DFT results

1. hydroxylated (101) face of α-cristobalite (SiO₂) bearing 4.9 Q³ silanols per nm², etch step (*O)2Si(OH)2 + H2O(g) + NH3(g) → (*O)Si(OH)3 + *OH + NH3(g) (H2O breaking the Si-O back bond, with NH3 as the proton's relay; once the site has reacted with 1 H2O), in-plane cell area of 1.63 nm²: r2SCAN+rVV10 (remark: the saddle covers only a later part of the step; so low a frequency is only rough) lower limit on the imaginary-mode frequency ν_i at the saddle point 98 cm⁻¹